First-principles data

Cs₄Dy₃BiS₈ in R3̄m, rhombohedral, gap: own, wavelength: 203, period: 106, width: 32, height: 158 / r2SCAN with the gap of VASP's r2SCAN, with independent particles / index of refraction of the film at 203 nm 2.18 / extinction coefficient k of the film at 203 nm 1.18
rubidium auride in Fm3̄m, cubic / DFT-HSE06 / hole Fermi surface complexity factor (HSE06) 11.9 / smallest eigenvalue of the HSE06 hole effective mass tensor 0.77 m0 / HSE06-calculated hole mass mh along the highest-mass direction 0.77 m0 / HSE06 minimum direct VB1–VB2 splitting near the VBM 1.26 eV / assured hole Fermi surface complexity factor (HSE06) 11.9 / assured valence-band density of states effective mass at the HSE06 level 4.02 m0
indium(II) sulfide in I4/mcm, tetragonal / DFT-r2SCAN / E_f -0.6 eV per atom [experiment: InS (Pnnm): formation enthalpy = -138.1 kJ/mol (298.15 K)]
Zn₂AuInTe₄ in I4̄2m, tetragonal, temperature: 600, bands: hse06, carriers: holes, doping: 19 / AMSET without the carriers' screening of phonons (r2SCAN's bands fitted to HSE06's, with spin-orbit coupling) / Seebeck coefficient calculated with AMSET at 600 K and a hole concentration of 10¹⁹ cm⁻³ 345 μV/K / maximum p-type power factor at 600 K from AMSET 17.3 μW/(cm K²) / p-type PF_max (AMSET, best axis, 600 K) 17.8 μW/(cm K²) / AMSET p-type PF_best/PF_worst at 600 K and the optimal doping for the best axis 1.1 / ZT_max (p-type, T = 600 K, κph assumed) 0.66
Mg2BC in R3m / DFT-r2SCAN / D_calc 2.58 g cm⁻³ / E_compound − E_competing phases 200 meV/atom / E_coh 4.24 eV per atom / density of states at the Fermi level 0.23 per eV per atom
PaMn₂ in Fd3̄m, cubic / r2SCAN, from the optical spectrum / ħω_p (Drude) 3.07 eV
BaMgTaN₃ in Cmcm, orthorhombic / DFT-r2SCAN / net magnetization 0.0 Bohr magnetons per atom
beryllium telluride in P6₃mc, hexagonal, temperature: 300 / Boltzmann equation in r2SCAN+rVV10 / lattice thermal conductivity (κxx + κyy + κzz)/3 at room temperature (r2SCAN, BTE) 57.70 W/m-K / lattice thermal conductivity along the least conductive direction at room temperature (dispersion-corrected r2SCAN) 47.2 W/m-K / κph anisotropy ratio (max/min, 300 K, r2SCAN-BTE) 1.33 / mean relative phonon linewidth at room temperature (BTE, r2SCAN) 0.21 % / Wigner coherence term as a fraction of the total lattice thermal conductivity at room temperature (r2SCAN, Boltzmann transport) 0.12 %
Pd₂Cu₁₁Zn₇ (100) surface in Pmmm, orthorhombic / DFT-r2SCAN / surface formation energy 1.3 J m-2
Pb₃SbTe₂ in Immm, orthorhombic / r2SCAN+rVV10 / middle principal plasma frequency normalised by the highest 0.65 / flat-surface absorptance averaged over the solar spectrum 36 % / localised surface plasmon Q factor (−ε1/ε2) for 350 nm light 1.61 / optical reflectance for 350 nm light 75 % / difference in reflectivity between polarization directions at a wavelength of 350 nm 2 points
Rb₅Li₈Mg₆H₈F₁₇ in Amm2, orthorhombic / r2SCAN+rVV10 / D_calc 3.24 g cm⁻³ / E_compound − E_competing phases 15 meV/atom / E_coh 3.88 eV per atom
NiCu₂ZnGa in I4mm, tetragonal / DFT-r2SCAN / net magnetization 0.0 Bohr magnetons per atom
La₃YCr₄O₁₆ in P1, triclinic / r2SCAN+U / calculated VBM–CBM gap 0.5 eV
TiN3 in P4/nmm / DFT-r2SCAN / E_f -0.9 eV per atom
CsHfO₂F (101) surface in P4/mmm, tetragonal / r2SCAN+rVV10 / surface formation energy 0.6 J m-2
GeSeS in Pmmn / r2SCAN+D4 / bulk elastic modulus 31 GPa
Zr₃C₂N in P3̄m1, trigonal / DFT-r2SCAN / cell volume per atom 13 A^3/atom
CsNb2W6O24(NO2) in R3 / r2SCAN+U / net magnetization 0.0 Bohr magnetons per atom
ordered Hg₀.₅Cd₀.₅BeTe₂ in I4̄2m, tetragonal / DFT-r2SCAN / net magnetization 0.0 Bohr magnetons per atom
titanium tritelluride (101̄) surface in P2₁/m, monoclinic / r2SCAN+rVV10 / surface formation energy 0.2 J m-2
Bi3Ir8Sb5Se6S2 in P1 / r2SCAN with the gap of HSE06, with independent particles / extinction coefficient k of the film at 365 nm 2.38 / index of refraction of the film at 365 nm 4.07
LiAgSb in F4̄3m, cubic / phonons alone in r2SCAN, at 300 K / electron MFP at room temperature from r²SCAN 9.8 nm
Al₄Si₃O₁₂ in C2/m, monoclinic / DFT-r2SCAN / cell volume per atom 9 A^3/atom
Sc₂OsB₂ in Cmmm, orthorhombic / DFT-r2SCAN / bulk elastic modulus 183 GPa
Bi₃MgZn₂O₈ in P1̄, triclinic / DFT-r2SCAN / modulus of elasticity in shear 37 GPa / E 95 GPa
KAgV₂Te₂O₁₂ in Cc, monoclinic / r2SCAN+U / cell volume per atom 14 A^3/atom
Nb₆SnTe in Pm3̄, cubic / r2SCAN+rVV10 / modulus of elasticity in shear 88 GPa / E 227 GPa
Cr₃Tc₂C₄ (101̄4) surface in R3m, rhombohedral, NSP calculation / DFT-r2SCAN / surface formation energy 3.0 J m-2
Y₄Rh₃PtSbTe₃ (011̄2) surface in R3m, rhombohedral / r2SCAN+rVV10 (remark: may be polar) / surface formation energy 1.3 J m-2
Zn4GaSbTe4 in R3m / HSE06+D3 / calculated minimum direct energy gap 1.71 eV / D_calc 5.79 g cm⁻³ / E_compound − E_competing phases 14 meV/atom
wurtzite boron bismuthide / HSE06 with spin-orbit coupling / calculated VBM–CBM gap 0.4 eV
Ca₂FePdH₆ in C2/m, monoclinic / Boltzmann transport at a constant relaxation time (r2SCAN's bands fitted to HSE06's, with spin-orbit coupling) / n-type PF_max (600 K, τ = 10 fs) 31.7 μW/(cm K²) / n-type PF_max (best axis, 600 K, τ = 10 fs) 33.8 μW/(cm K²) / maximum p-type power factor at 600 K (τ = 10 fs) 26.7 μW/(cm K²) / peak thermoelectric power factor (PF) for holes along the most favourable axis at 600 K with a constant relaxation time of 10 fs 40.6 μW/(cm K²) / conductivity effective mass m*c at 600 K for an electron concentration of 10²¹ cm⁻³ 0.79 m0 / thermoelectric power for 10²¹ electrons/cm³ at 600 K assuming a constant relaxation time -88 μV/K